Crystal; Symmetry; System; Theory; Remark; Result
transfer of C₂H₄ from adsorbed Rh(C₂H₄) to the Rh(111) surface, leaving a Rh adatom; -; -; r2SCAN+rVV10//rev-vdW-DF2; "this method puts whole depositions too far uphill; the slab's lower magnetic state isn't used"; surface reaction energy ΔE, each adsorbate in its own cell 0.32 eV
gas-phase dissociative electron attachment e⁻ + AsH2(OSiMe3) → AsH2 + OSiMe3⁻; -; -; ωB97M-V//ωB97X-D3(BJ); not checked against measurements; thermodynamic energy threshold E_thr at 0 K 0.51 eV
monoclinic Hf₀.₅Zr₀.₅O₂, space group P21/c; -; εxx = εyy = -1% referred to the polar phase's (101) plane, this phase's own lowest-energy orientation, one SQS realization, Hf₁₆Zr₁₆O₆₄; HSE06 on r2SCAN+rVV10 geometries; "not checked against measurements; the monoclinic phase is strongly distorted"; calculated band gap 6.06 eV
(010) surface of fluorinated β-Ga₂O₃, 11.6 F atoms/nm²; -; reaction Ga(OH)2* + F* → Ga vacancy + GaF(OH)2(g) at a top Ga atom (originally bonded to 3 F and 2 O), 1.37 nm^2 surface supercell; ωB97M-V//r2SCAN+rVV10; "not checked against measurements; the surface is metastable, as it has a lower form"; E_des of the etch product 5.44 eV
a (001) superlattice of perovskite SrTiO3 and BaTiO3; -; 3 and 1 cation planes in turn, stress-free, space group Cm; DD-PBE0 on r2SCAN+rVV10 geometries; "not checked against measurements; its symmetry isn't settled"; calculated band gap 3.42 eV
Ir; Fm3̄m, No. 225; interstitial H atom, alternative low-energy site, H coordinated by 4 Ir, 1.67 Å from the nearest ideal Ir position; r2SCAN; -; "lowest of the three local vibrational mode energies of H (host atoms fixed) 163 meV; ħω_2 of H in the frozen host (ω1 ≤ ω2 ≤ ω3) 163 meV; highest H vibrational frequency ħω in the rigid-lattice approximation 163 meV"
the gas-phase dissociative ionization e⁻ + SiCl2(OH)2 → SiCl2(OH)⁺ + OH + 2 e⁻; -; -; r2SCAN-D4//ωB97X-D3(BJ); not checked against measurements; thermodynamic energy threshold E_thr at 0 K 13.04 eV
[Ga(C₆H₅N₃)(H₂O)₅]³⁺(aq); -; "octahedral, singlet, ligand bound by 1 ring N, protonated at ring N; ligand, in any protonation state: benzotriazole"; B3LYP-D4/C-PCM with 12 explicit outer waters; -; "mean Ga–N_ring bond distance 2.038 Å; average Ga–OH₂ bond length 2.007 Å; count of donated hydrogen bonds to outer-sphere water 11; number of hydrogen bonds donated to the solute by outer-shell water molecules 1"